r2SCAN on HSE06 geometries run on wurtzite AlN, pair made of a substitutional C impurity at the N site and a substitutional Zn impurity at the Al site, charge -1, spin 1/2, about C3v symmetry, nucleus: Al with 4 N at 1.89 to 1.93 Å, 2.86 Å from the atom with the most spin finished: e²qQ/h of ²⁷Al = 3.99 MHz, integrated spin magnetization in the atom's Voronoi volume = 0.004 electrons
DFT-PBEsol run on (Ga, Gd)-codoped w-AlN with Ga on 12.5% and Gd on 12.5% of cation sites, zero external stress, single Al36Ga6Gd6N48 SQS cell, concerted ferroelectric switching via layered hexagonal geometry (remark: the same calculation in r2SCAN+rVV10 missed its lab check; real films switch at far lower fields) finished: intrinsic Ec from the steepest slope of the path (forward) = 26.3 MV/cm, Ec (intrinsic, max. path slope, backward) = 26.7 MV/cm
DFT-PBEsol run on S at the coincidence interface of Ru(0001) with TiN(001), one solute atom per 1.01 nm², matched at 16:11 surface cells, rotated by 4.3°, TiN strained by 3.1% and -0.2% (remark: the same calculation in r2SCAN missed its lab check; an idealized interface, with no sites tried inside the TiN) finished: effect of solute on work of separation, per solute atom, Rice-Wang (positive = cohesion-enhancing, negative = embrittling), Ru-side fracture surface carrying the solute = -2.17 eV
DD-PBE0 on HSE06 geometries run on monoclinic HfO2 [P21/c, #14], pair made of a substitutional Al impurity at the Hf site and a substitutional In impurity at the Hf site, charge -1, spin 1/2, about C1 symmetry, nucleus: Hf with 7 O at 2.07 to 2.21 Å, 3.13 Å from the atom with the most spin (remark: this charge is never the stable one) finished: integrated spin magnetization in the atom's Voronoi volume = -0.004 electrons
ωB97M-V//ωB97X-D3(BJ) run on reactant complex of the gas-phase reaction MoCp2 + cyclo[NHSiH2NHSiH2] → MoH(cyclo[NSiH2NHSiH2])Cp2, triplet; second reactant: a molecular model of a silazane ring of two Si; surface modeled: silicon nitride (remark: not checked against measurements; a structure keeps a stray imaginary mode) finished: enthalpy minus the summed enthalpies of the isolated reactants, all at 298 K = -20.4 kJ mol⁻¹
G0W0@ωB97X-D3(BJ)//ωB97X-D3(BJ) run on gaseous GaMe(NHtBu), name: (tert-butylamido)(methyl)gallium (remark: not checked against measurements) finished: ionization energy of occupied level 7, counted from the highest, degenerate levels grouped = 13.0 eV, ionization energy of occupied level 8, counted from the highest, degenerate levels grouped = 13.1 eV, ionization energy of occupied level 9, counted from the highest, degenerate levels grouped = 13.3 eV, ionization energy of occupied level 10, counted from the highest, degenerate levels grouped = 13.9 eV, ionization energy of occupied level 11, counted from the highest, degenerate levels grouped = 14.4 eV, ionization energy of occupied level 12, counted from the highest, degenerate levels grouped = 15.2 eV
DFT-r2SCAN run on Pt on Si's site near the interface of SiO2 on Si(001) (model 3), in the silicon, 3.4 Å away from interface 1 (remark: one site in one model) finished: (0/-1) charge transition level above the Si VBM = 0.61 eV
ωB97M-V/SMD//B3LYP-D4 run on the aqueous cleavage of the Ge-O bond of Ge(OH)3-OGe(OH)3 (a cluster model of GeO2) by water, no further explicit waters, etchant at 1 mol/L, direct path with no adduct (remark: this method missed its lab check; the change with temperature is unreliable) finished: free energy of activation ΔG_act (80 °C, max. rise from reactants or any prior minimum) = 110.8 kJ mol⁻¹, log10 of the Eyring rate constant per bond (s⁻¹) in pure water at 80 °C = -3.5, free energy of activation ΔG_act (160 °C, max. rise from reactants or any prior minimum) = 119.9 kJ mol⁻¹, log10 of the Eyring rate constant per bond (s⁻¹) in pure water at 160 °C = -1.5
DFT-PBEsol run on face-centered cubic Au, Mg-vacancy complex, minimum-energy geometry along the jump path (remark: a rival form or path lies close; this method missed its lab check) finished: elastic dipole P, with Pij = P δij (positive for expansion of the host) = -8.1 eV
r2SCAN+rVV10//rev-vdW-DF2 run on SiH2CH3 adsorbed on Si-terminated CoSi2(111) precovered with 1.3 iPr-amd per nm², 1.49 nm² cell, iPr-amd: N,N'-diisopropylacetamidinate (remark: the same calculation in rev-vdW-DF2 missed its lab check on clean surfaces; the clean surface's cell may differ in width) finished: change in E_ads with respect to the pristine surface (positive = less strongly bound) = 0.09 eV
PBEsol (partly with r2SCAN force constants) + T-matrix and Boltzmann transport run on corundum-type Ga2O3, substitutional S impurity at the O site, uncharged defects at 1E20/cm3, mean over crystal directions (remark: the same calculation in r2SCAN missed its lab check) finished: lattice thermal conductivity κL at room temperature in the mass-only approximation for defect scattering = 15.2 W m-1 K-1, κL (300 K, defect IFC perturbation only) = 13.8 W m-1 K-1
DFT-r2SCAN run on W2C [P-31m, #162], interstitial Zn (Zn(i)) diffusion (remark: not checked against measurements) finished: migration barrier within the (001) plane = 1.61 eV, migration energy for three-dimensional diffusion = 2.81 eV, transition-state solution energy of Zn, highest saddle, vs. elemental bulk Zn = 5.86 eV